Simulation summary

Task: estimate the HSE03 result for a (1 1 0) slab of Ag3 Cu1 [#123] (4.0 Å film) (remark: doubtful).
Answer: DOS within ~0.2 eV of EF 0.236 states/eV per atom

Q: What does DFT (r2SCAN) give for Nb3AlC [Cmcm]?
A: The power reflection coefficient at 589 nm is 52.71 %, the n at 589 nm is 3.542, the k at 589 nm is 3.054, the n at 193 nm is 1.940 and the k at 193 nm is 2.150.